## 2H-AlN
TM results
average electron effective mass: 0.30 m_e

## YGaO3 [R3c]
PBEsol results
average electron effective mass: 0.45 m_e

## Ba2Ag4Sn2SeS5Te2 [P1]
PBEsol results
average electron effective mass: 0.27 m_e

## GeZr3SnO10 [R3m]
PBEsol results
average electron effective mass: 0.81 m_e

## Mg4SSe2Te [Aem2]
BLYP results
average electron effective mass: 0.21 m_e

## Na3P [Pm-3m]
PBEsol results
average electron effective mass: 0.17 m_e

## C18H10Cl2As2 [P21/c]
rVV10 results
average electron effective mass: 2.24 m_e

## AgMgPS2O2 [C2]
WC results
average electron effective mass: 0.37 m_e

## CdSn2O2Br2 [C2/m]
rev-vdW-DF2 results
average electron effective mass: 0.48 m_e

## ZnPb4Se4Te [I4mm]
r2SCAN results
average electron effective mass: 0.23 m_e

## SrCu2SiS4 [P-42c], at 4.5 GPa
r2SCAN results
remark: doubtful
average electron effective mass: 0.42 m_e

## AuNa2AsS4 [Pmn21], on the lattice of AgNa2AsS4
r2SCAN results
average electron effective mass: 0.62 m_e

## C3H2F6O4S2 [P21]
rVV10 results
remark: doubtful
average electron effective mass: 3.29 m_e

## Ca3YNP2 [Immm], +1.5% uniaxial strain along [001]
r2SCAN results
average electron effective mass: 0.29 m_e

## PdTe2Br6 [P-1], at 2 GPa
LDA results
average electron effective mass: 0.45 m_e

## LiBSe2 [I-42d], -1.5% uniaxial strain along [001], other dimensions held
HSE06 results
average electron effective mass: 0.38 m_e

## Mg2Ge2As3P [C2]
r2SCAN results
average electron effective mass: 0.13 m_e

## GaAlSe3 [Cmc21], +2% uniaxial strain along [001], other dimensions held
rev-vdW-DF2 results
average electron effective mass: 0.12 m_e

## Na2MgH4 [I4/mmm]
optB86b-vdW results
remark: doubtful
average electron effective mass: 0.59 m_e

## RbLiZrF6 [P312]
HSE06 results
remark: doubtful
average electron effective mass: 5.53 m_e

## CH3Cl [P21/c], at 4 GPa
TASK results
average electron effective mass: 1.24 m_e

## Sn2BiScSe2S3 [Cm], +2.4% biaxial strain in the (001) plane
PBEsol results
average electron effective mass: 0.24 m_e

## cubic perovskite PbTiO3
r²SCAN+rVV10 results
remark: doubtful
average electron effective mass: 0.71 m_e

## half-Heusler TiCoAs
SCAN results
average electron effective mass: 2.54 m_e

## Mg2CdZnSe4 [I-42m]
vdW-DF2 results
average electron effective mass: 0.12 m_e

## Au2GaAsSe4 [I-4]
SCAN+rVV10 results
average electron effective mass: 0.23 m_e

## BaTiO3 [Amm2]
mTASK results
average electron effective mass: 0.87 m_e
experiment: BaTiO3 (phase not stated): electron mass 10 m_e (smallest effective mass, slightly oxygen-deficient)

## CaSbO3 [C2/m]
PBEsol results
average electron effective mass: 0.45 m_e

## Br3F [Cmc21], at 2 GPa
sX-LDA results
average electron effective mass: 0.58 m_e

## Cu2MoTe4 [I-42m]
r²SCAN+rVV10 results
remark: doubtful
average electron effective mass: 0.72 m_e

## C6H17SbN2O5 [P-1]
HSE06+D3 results
average electron effective mass: 1.11 m_e

## HfV2WO10 [P4], at 10 GPa
MS-PBEl results
remark: doubtful
average electron effective mass: 1.44 m_e